chromium vanadium oxide CrV3O8 (space group P-1, #2), transition: Curie / HSE06 fit to orders, Monte Carlo / TC from Jij fitted to HSE06 energies of spin configurations 62 K
nickel scandium ruthenium oxide Ni2ScRuO6 (space group R3, #146), (0001) face / r2SCAN+U / surface energy σ 1.18 J/m²
nickel copper gold selenide NiCuAuSe (space group Pm, #6) / r2SCAN+rVV10 / maximum atomic magnetic moment μ_max 0.90 μ_B / magnetic polarization J 0.00 T / magnitude of the spin polarisation P at the Fermi energy 0.00 % / FM stabilisation energy against the most favourable competing order -21 meV per magnetic atom
ZrWO5 (space group P21/c) / r2SCAN+rVV10 / heat of formation -2.92 eV per atom
magnesium vanadium oxide Mg4VO5 (space group R-3m, #166) / r2SCAN with spin-orbit coupling in second variation / magnetocrystalline anisotropy constant K (r2SCAN) 0.03 MJ/m³ / MCA energy per magnetic site at the r²SCAN level 0.018 meV / μ_orb of the most magnetic atom (r2SCAN) -0.023 μ_B
intermetallic MgFeAg2 (space group Pmma, #51) / r2SCAN / theoretical density 7.54 g/cm³ / energy relative to competing phases 73 meV/atom / atomization energy per atom 3.07 eV per atom / N(EF) 0.39 per eV per atom
BeNiAlO4 (space group Pnma), double counting: following, bands: pbesol, kelvin: 600 / PBEsol+DMFT at 600 K / share of the density of states projected onto magnetic ions at the poorer edge of that gap 0.00 %
intermetallic Co6Ir (space group R-3, #148) / r2SCAN / heat of formation 0.01 eV per atom
TiCO3 (space group P2_1, #4) / r2SCAN+U+rVV10 / theoretical density 3.13 g/cm³ / energy relative to competing phases 48 meV/atom / N(EF) 0.02 per eV per atom
LBO (LiB3O5) (space group Pna2_1, #33) / GW (G₀W₀@r2SCAN) / calculated band gap Eg 10.01 eV [experimental value: band gap = 7.75 eV (298 K, direct)]
MoO3 (space group R-3c) / r2SCAN / net spin moment 0.00 μB per atom
yttrium hafnium nitride YHf3N3 (space group R-3m, #166) / r2SCAN / energy relative to competing phases 10 meV/atom / N(EF) 0.31 per eV per atom